Calculated properties

Task: estimate the DFT (PBEsol) result for PdNiSi2 [P21/m] (+0.75% biaxial strain in the (001) plane).
Answer: distance from palladium to the furthest atom in its first coordination sphere 2.826 Å and lattice strain Δd/d$_{0}$ of the (001) planes -0.792 %

Task: estimate the DFT (PBEsol) result for Co$_{2}$PdPt [No. 47] (-1.5% (001) biaxial strain).
Answer: distance from palladium to the furthest atom in its first coordination sphere 2.669 Å and lattice strain Δd/d$_{0}$ of the (001) planes 1.081 %

Q: What does DFT (PBEsol) give for GePdPt$_{3}$Si$_{3}$ [No. 6] (+3% (100) biaxial strain)?
A: The distance from palladium to the furthest atom in its first coordination sphere is 3.072 Å and the lattice strain Δd/d$_{0}$ of the (100) planes is -2.610 %.

Q: What does r2SCAN meta-GGA give for PdPtSi$_{2}$ [No. 31] (+3% (001) biaxial strain)?
A: The distance from palladium to the furthest atom in its first coordination sphere is 2.959 Å and the lattice strain Δd/d$_{0}$ of the (001) planes is -2.785 %.

Task: estimate the DFT (PBEsol) result for Ag$_{3}$Cu$_{2}$PdSn$_{2}$ [No. 6] (+0.5% (100) biaxial strain).
Answer: distance from palladium to the furthest atom in its first coordination sphere 3.046 Å and lattice strain Δd/d$_{0}$ of the (100) planes -0.579 %

Task: estimate the DFT (PBEsol) result for PtPdSi [Amm2] (+0.8% biaxial strain in the (001) plane).
Answer: distance from palladium to the furthest atom in its first coordination sphere 2.859 Å and lattice strain Δd/d$_{0}$ of the (001) planes -1.086 %

Task: estimate the DFT (PBE) result for CoPd2Au2Cu [Pm] (-1% biaxial strain in the (001) plane).
Answer: distance from palladium to the furthest atom in its first coordination sphere 2.914 Å and lattice strain Δd/d$_{0}$ of the (001) planes 0.887 %

Q: What does DFT (PBEsol) give for Fe$_{2}$Ni$_{2}$PdPt$_{3}$ [No. 25] (uniaxially strained by -0.8% along [001])?
A: The distance from palladium to the furthest atom in its first coordination sphere is 2.741 Å and the average lateral strain is 0.308 %.

Task: estimate the DFT (PBE) result for Co$_{2}$O$_{4}$PdPt [No. 10] (+0.75% (010) biaxial strain).
Answer: distance from palladium to the furthest atom in its first coordination sphere 2.034 Å and lattice strain Δd/d$_{0}$ of the (010) planes -0.597 %

Task: estimate the DFT (PBEsol) result for Pt3PdSi4 [Pm] (+2.4% biaxial strain in the (100) plane).
Answer: distance from palladium to the furthest atom in its first coordination sphere 2.962 Å and lattice strain Δd/d$_{0}$ of the (100) planes -2.120 %

Q: What does r2SCAN meta-GGA give for Ge$_{3}$Pd$_{3}$TaTi$_{2}$ [No. 38]?
A: The distance from palladium to the furthest atom in its first coordination sphere is 3.055 Å.

Task: estimate the DFT (PBEsol) result for FeNiPdPt [No. 47] (-1.2% (100) biaxial strain).
Answer: distance from palladium to the furthest atom in its first coordination sphere 2.654 Å and lattice strain Δd/d$_{0}$ of the (100) planes 1.539 %

Task: estimate the DFT-LDA result for RuPdZn2 [Pmm2] (-0.5% biaxial strain in the (010) plane).
Answer: distance from palladium to the furthest atom in its first coordination sphere 2.759 Å and lattice strain Δd/d$_{0}$ of the (010) planes 0.462 %

Task: estimate the DFT (PBEsol) result for Fe$_{2}$MnNi$_{6}$Pd$_{3}$ [No. 6] (uniaxially strained by +0.75% along [001]).
Answer: distance from palladium to the furthest atom in its first coordination sphere 2.695 Å and average lateral strain -0.242 %

Q: What does DFT-LDA give for MnFeCo3Pd3 [Pmmm]?
A: The distance from palladium to the furthest atom in its first coordination sphere is 2.638 Å.

Task: estimate the DFT (PBE) result for Ag2PdO2 [Immm].
Answer: distance from palladium to the furthest atom in its first coordination sphere 2.061 Å